Simulation summary

cubic CaNaSb (F-43m, no. 216), on the lattice of NaCaAs; r²SCAN50; calculated band gap 4.12 eV